## amorphous SiO2 with 4.1 OH per nm², Mo(CO)6 adsorbed on a full inhibitor layer of acetic acid (bound by AcOH + OH* → C2H3O2* + H2O; 3.4 per nm²), 1.45 nm² cell
transition-state theory on r2SCAN+rVV10 results
remark: not checked against measurements; one patch of a glass that a learned potential made; the slab has a lower form; with estimated vibrations
Arrhenius activation energy for molecular desorption (250 °C): 0.59 eV
log10 of the attempt frequency for molecular desorption in s⁻¹ at 250 °C: 16.4
log10(k_des/s⁻¹) for molecular desorption at 150 °C: 9.4
log10(k_des/s⁻¹) for molecular desorption at 250 °C: 10.7
log10(k_des/s⁻¹) for molecular desorption at 350 °C: 11.6

## clean Mo(110), MoOCl4 adsorbed on a full inhibitor layer of bis(dimethylamino)dimethylsilane (bound by SiMe2(NMe2)2 → SiC6H17N2* + ½ H2; 2.0 per nm²), less one molecule per cell,, 1.54 nm² supercell
transition-state theory on optB88-vdW//r2SCAN+rVV10 results
remark: not checked against measurements; with estimated vibrations
Arrhenius activation energy for molecular desorption (400 °C): 5.90 eV
log10(k_des/s⁻¹) for molecular desorption at 250 °C: -39.3
log10(k_des/s⁻¹) for molecular desorption at 400 °C: -26.6
log10(k_des/s⁻¹) for molecular desorption at 550 °C: -18.6

## bare W(110), TaCl5 adsorbed on a full inhibitor layer of aniline (bound by aniline → C6H6N* + ½ H2; 2.0 per nm²), less one molecule per cell,, 1.48 nm² cell
transition-state theory on r2SCAN+rVV10 results
remark: not checked against measurements; with estimated vibrations
Arrhenius activation energy for molecular desorption (400 °C): 4.77 eV
log10 of the attempt frequency for molecular desorption in s⁻¹ at 400 °C: 17.8
log10(k_des/s⁻¹) for molecular desorption at 250 °C: -28.2
log10(k_des/s⁻¹) for molecular desorption at 400 °C: -17.9
log10(k_des/s⁻¹) for molecular desorption at 550 °C: -11.4

## amorphous Si3N4 with 4.3×10¹⁴ cm⁻² NH2 and 4.3×10¹⁴ cm⁻² NH, methoxo(methyl)bis(methylcyclopentadienyl)hafnium adsorbed, 1.16 nm² supercell
transition-state theory on rev-vdW-DF2//r2SCAN+rVV10 results
remark: not checked against measurements; one patch of a glass that a learned potential made; the slab has a lower form
Arrhenius activation energy for molecular desorption (250 °C): 0.81 eV
log10(k_des/s⁻¹) for molecular desorption at 150 °C: 10.1
log10(k_des/s⁻¹) for molecular desorption at 250 °C: 11.9

## clean Ru(0001), octylphosphonic acid adsorbed, 1.57 nm² supercell
transition-state theory on optB88-vdW//r2SCAN+rVV10 results
remark: not checked against measurements; crowded by its periodic images
Arrhenius activation energy for molecular desorption (250 °C): 2.09 eV
log10(k_des/s⁻¹) for molecular desorption at 150 °C: -4.6
log10(k_des/s⁻¹) for molecular desorption at 250 °C: 0.2
log10(k_des/s⁻¹) for molecular desorption at 350 °C: 3.4
log10(k_des/s⁻¹) for molecular desorption at 450 °C: 5.7

## amorphous HfO2 surface bearing 6.7 OH groups per nm², HfI4 adsorbed on a full inhibitor layer of ethanol (bound by EtOH + OH* → C2H5O* + H2O; 5.9 per nm²), less one molecule per cell,, 1.19 nm² supercell
transition-state theory on optB88-vdW//r2SCAN+rVV10 results
remark: not checked against measurements; one patch of a glass that a learned potential made; with estimated vibrations
Arrhenius activation energy for molecular desorption (250 °C): 0.88 eV
log10(k_des/s⁻¹) for molecular desorption at 150 °C: 7.3
log10(k_des/s⁻¹) for molecular desorption at 250 °C: 9.4
log10(k_des/s⁻¹) for molecular desorption at 350 °C: 10.7

## AlN(0001) with 3/4 ML NH2 and 1/4 ML NH3 on the top-layer Al atoms, trichloro(cyclopentadienyl)hafnium adsorbed, 1.00 nm² supercell
transition-state theory on HSE06-D3(BJ)//r2SCAN+rVV10 results
remark: not checked against measurements; the polar slab has an unscreened field
Arrhenius activation energy for molecular desorption (250 °C): 0.63 eV
log10(k_des/s⁻¹) for molecular desorption at 150 °C: 10.0
log10(k_des/s⁻¹) for molecular desorption at 250 °C: 11.4
log10(k_des/s⁻¹) for molecular desorption at 350 °C: 12.4
log10(k_des/s⁻¹) for molecular desorption at 450 °C: 13.0

## Cu2O(100) with 5.6 bridging OH/nm² (model of native copper oxide), HfCl4 adsorbed on a full inhibitor layer of ethanol (bound by EtOH + OH* → C2H5O* + H2O; 5.6 per nm²), less one molecule per cell,, 1.43 nm² supercell
transition-state theory on HSE06-D3(BJ)//r2SCAN+rVV10 results
remark: not checked against measurements; with estimated vibrations
Arrhenius activation energy for molecular desorption (250 °C): 1.10 eV
log10(k_des/s⁻¹) for molecular desorption at 150 °C: 4.3
log10(k_des/s⁻¹) for molecular desorption at 250 °C: 6.8
log10(k_des/s⁻¹) for molecular desorption at 350 °C: 8.5

## amorphous Al2O3 surface bearing 7.2 OH groups per nm², MoCl5 adsorbed on a full inhibitor layer of pivalic acid (bound by tBuCOOH + OH* → C5H9O2* + H2O; 3.6 per nm²), less one molecule per cell,, 1.11 nm² supercell
transition-state theory on r2SCAN+rVV10 results
remark: not checked against measurements; one patch of a glass that a learned potential made; the slab has a lower form; with estimated vibrations
Arrhenius activation energy for molecular desorption (400 °C): 0.64 eV
log10 of the attempt frequency for molecular desorption in s⁻¹ at 400 °C: 16.5
log10(k_des/s⁻¹) for molecular desorption at 250 °C: 10.3
log10(k_des/s⁻¹) for molecular desorption at 400 °C: 11.8
log10(k_des/s⁻¹) for molecular desorption at 550 °C: 12.6

## bare TiN(100), bis(ethylcyclopentadienyl)ruthenium adsorbed on a full inhibitor layer of trichloro(propyl)silane (bound by Si(nPr)Cl3 → SiC3H7Cl2* + Cl*; 1.7 per nm²), 1.78 nm² cell
transition-state theory on r2SCAN+rVV10 results
remark: not checked against measurements; with estimated vibrations
Arrhenius activation energy for molecular desorption (250 °C): 0.77 eV
log10 of the attempt frequency for molecular desorption in s⁻¹ at 250 °C: 18.2
log10(k_des/s⁻¹) for molecular desorption at 150 °C: 9.0
log10(k_des/s⁻¹) for molecular desorption at 250 °C: 10.8
log10(k_des/s⁻¹) for molecular desorption at 350 °C: 12.0

## hydroxylated m-ZrO2(-111) with 4.5 bridging OH/nm², tricarbonyl(trimethylenemethane)ruthenium adsorbed, 1.33 nm² supercell
transition-state theory on rev-vdW-DF2//r2SCAN+rVV10 results
remark: not checked against measurements
Arrhenius activation energy for molecular desorption (250 °C): 0.47 eV
log10(k_des/s⁻¹) for molecular desorption at 150 °C: 11.8
log10(k_des/s⁻¹) for molecular desorption at 250 °C: 12.9

## H-passivated Si(100)-2×1 with each dimer atom bonded to one H, tetrakis(dimethylamido)hafnium adsorbed on a full inhibitor layer of butylphosphonic acid (bound by BuPO3H2 + H* → PC4H10O3* + H2; 5.1 per nm²), 1.18 nm² supercell
transition-state theory on optB88-vdW//r2SCAN+rVV10 results
remark: not checked against measurements; with estimated vibrations
Arrhenius activation energy for molecular desorption (250 °C): 0.98 eV
log10(k_des/s⁻¹) for molecular desorption at 150 °C: 7.4
log10(k_des/s⁻¹) for molecular desorption at 250 °C: 9.6
log10(k_des/s⁻¹) for molecular desorption at 350 °C: 11.1

## pristine C54-TiSi2(001), MoF6 adsorbed, 1.57 nm² supercell
transition-state theory on rev-vdW-DF2//r2SCAN+rVV10 results
remark: not checked against measurements; a lower, reacted state exists; includes a rearrangement of the surface; the adsorbed molecule has a nearly broken bond; the slab has a lower form
Arrhenius activation energy for molecular desorption (250 °C): 3.63 eV
log10(k_des/s⁻¹) for molecular desorption at 150 °C: -25.4
log10(k_des/s⁻¹) for molecular desorption at 250 °C: -17.1
log10(k_des/s⁻¹) for molecular desorption at 350 °C: -11.5
log10(k_des/s⁻¹) for molecular desorption at 450 °C: -7.4